Crystal & System & Functional & Minimum adsorbate–surface C–Ru distance [angstrom] & Minimum adsorbate–surface H–Ru distance [angstrom] & Longest C-C bond length in the adsorbate [angstrom] & C-H bond length of the adsorbed species [angstrom] \\
\hline
cyclohexa-1,3-diene on Ru(0001) pre-covered with PF$_3$ at 2.9 per nm² & 1.02 nm² cell, chd: 1,3-cyclohexadiene & rev-vdW-DF2 & 2.18 & 1.89 & 1.53 & 1.16 \\